| formula | system | method | remark | result |
|---|---|---|---|---|
| 4H-SiC | defect pair of a nitrogen atom occupying a carbon lattice site and a silicon-on-carbon antisite, 4H polytype, charge 0, spin 1/2, on the hexagonal site of C and the quasi-cubic site of C, about Cs symmetry, nucleus: C with 4 Si at 1.88 to 1.89 Å, 5.26 Å from the atom with the most spin | HSE06 | this charge is never the stable one | ¹³C Fermi contact term a 18.4 MHz; axial component b of the carbon-13 hyperfine tensor (A∥ = a + 2b) 0.16 MHz; net spin within the atom's Voronoi cell 0.004 electrons; s-projected spin magnetization within the atom's PAW sphere 0.002 electrons |
| diamond (C) | defect pair of an aluminum substitutional and an oxygen substitutional, charge -2, spin 1/2, about C1 symmetry, nucleus: C with 3 C at 1.47 to 1.54 Å and 1 Al at 2.21 Å, 2.92 Å from the atom with the most spin | PBEsol on HSE06 geometries | - | ¹³C Fermi contact term a 42.6 MHz; axial component b of the carbon-13 hyperfine tensor (A∥ = a + 2b) 8.26 MHz; net spin within the atom's Voronoi cell 0.072 electrons |